{"compound": "triclinic Li4MoO5", "space_group": "P-1", "method": "r²SCAN+U", "shear modulus [GPa]": 57, "Young's modulus [GPa]": 140}
{"compound": "orthorhombic LuZr2As3", "space_group": "Fmmm", "method": "r2SCAN meta-GGA", "volume [Å³/atom]": 21.1}
{"compound": "orthorhombic PbIn2S4(001) surface", "space_group": "Pnma", "method": "r²SCAN+rVV10", "surface energy [J/m2]": 0.59}
{"compound": "rhombohedral LiBaSnTaO6(01-12) surface", "space_group": "R3", "method": "r2SCAN meta-GGA", "surface energy [J/m2]": 1.05}
{"compound": "orthorhombic ThCu2As2", "space_group": "Pnma", "method": "r²SCAN+rVV10", "density [g/cm³]": 9.12, "energy above competing phases [meV/atom]": -14, "cohesive energy [eV/atom]": 4.91, "states at Fermi level [per eV per atom]": 0.09}
{"compound": "monoclinic Rb5SnO3", "space_group": "C2/m", "method": "r²SCAN+rVV10", "density [g/cm³]": 3.56, "energy above competing phases [meV/atom]": 16, "cohesive energy [eV/atom]": 3.09, "states at Fermi level [per eV per atom]": 0.12}
{"compound": "PdHf7O16", "space_group": "C2/c", "method": "r2SCAN meta-GGA", "formation energy [eV/atom]": -3.33}
{"compound": "trigonal Ag4TiSnS6", "space_group": "P3", "method": "r2SCAN meta-GGA", "net magnetic moment [μB/atom]": 0.00}
{"compound": "tetragonal BaPdPtIn2", "space_group": "P4/nmm", "method": "r2SCAN meta-GGA", "formation energy [eV/atom]": -0.76}
{"compound": "monoclinic MgSc8(SH)6Se2S8", "space_group": "C2", "method": "r2SCAN meta-GGA", "density [g/cm³]": 2.59, "energy above competing phases [meV/atom]": 51, "cohesive energy [eV/atom]": 4.54}
{"compound": "triclinic BiNiO(AsO4)", "space_group": "P-1", "method": "HSE06 hybrid DFT", "net magnetic moment [μB/atom]": 0.00}
{"compound": "monoclinic CuGaOS", "space_group": "P21/c", "method": "HSE06 hybrid DFT", "formation energy [eV/atom]": -1.08}
{"compound": "orthorhombic ZnSO4", "space_group": "Cmcm", "method": "a search for surface states (r²SCAN)", "remark": "may differ on a face or cut of like energy", "theoretical part of the gap that surface states fill [eV]": 0.07, "theoretical reach of filled surface states into the gap [eV]": 0.07, "theoretical reach of empty surface states into the gap [eV]": 0.00}
{"compound": "monoclinic Tl2MoO6", "space_group": "C2/c", "method": "HSE06 hybrid DFT", "theoretical least direct gap [eV]": 1.87}
{"compound": "monoclinic Ca3PbCdS5", "space_group": "Cm", "method": "r2SCAN meta-GGA", "shear modulus [GPa]": 35, "Young's modulus [GPa]": 89}
{"compound": "Ba4CaGa2Bi", "space_group": "I4/mcm", "method": "r2SCAN meta-GGA", "largest atomic moment [μB]": 0.14, "magnetisation [T]": 0.04, "size of the spin polarisation at Fermi level [%]": 98}
{"compound": "tetragonal Mg2Ir2Ga", "space_group": "I4/mmm", "method": "r2SCAN meta-GGA", "volume [Å³/atom]": 15.5}
{"compound": "rhombohedral Gd7LuSi6O24", "space_group": "R3", "method": "HSE06 hybrid DFT", "volume [Å³/atom]": 12.9}
{"compound": "cubic ordered Sc0.0625Ga0.9375N", "space_group": "I-43m", "method": "r2SCAN meta-GGA", "volume [Å³/atom]": 11.6}
{"compound": "low-temperature Pb3O4", "method": "DFT (PBEsol)", "net magnetic moment [μB/atom]": 0.00}
{"compound": "trigonal Pb2Sc6N3S2", "space_group": "P-3m1", "method": "r2SCAN meta-GGA", "largest atomic moment [μB]": 0.08, "magnetisation [T]": 0.04, "size of the spin polarisation at Fermi level [%]": 2}
{"compound": "cubic La3Bi2Ga3O12", "space_group": "Ia-3d", "method": "r2SCAN meta-GGA", "density [g/cm³]": 7.01, "energy above competing phases [meV/atom]": 45, "cohesive energy [eV/atom]": 5.45}
{"compound": "rhombohedral MgGa2GeO6", "space_group": "R3", "method": "PBE0", "volume [Å³/atom]": 9.6}
{"compound": "hexagonal CsNi27Ge9Te18(0001) surface", "space_group": "P-6m2", "method": "r²SCAN+rVV10", "adsorption energy of H2O by the try's functional [eV]": -0.60}